Computed values

| compound | system | method | remark | onset of the O K-edge absorption (where the cross-section reaches 0.25 Mb) [eV] | centroid of the O K-edge absorption (over 528 to 548 eV) [eV] | peak energy of the O K-edge absorption (1st of 4 peaks) [eV] | peak energy of the O K-edge absorption (2nd of 4 peaks) [eV] | peak energy of the O K-edge absorption (3rd of 4 peaks) [eV] | peak energy of the O K-edge absorption (4th of 4 peaks) [eV] |
|---|---|---|---|---|---|---|---|---|---|
| a-InGaZnO4 at a low density of 5.24 g/cm³ | O atom (neighbours Ga at 1.75 Å (which has 3 O), Zn at 1.98 Å (5 O), Zn at 2.01 Å (4 O); 3.06 Å from the defect) at an O vacancy (charge +2; the missing O was bonded to 2 Ga and 1 Zn; nearest metals Ga at 2.3 Å, Ga at 2.8 Å, Zn at 3.4 Å and In at 4.0 Å), 1 eV smearing, energy calibration from the experimental ZnO peak position | r2SCAN with half a core hole | such values missed their lab check; a learned potential made the glass | 530.55 | 538.70 | 531.4 | 534.6 | 536.3 | 539.9 |